Calculated properties

According to r²SCAN, the Σ7 (0001) twist grain boundary in hcp Re has a shortest Re–Re interatomic distance of 2.55 Å.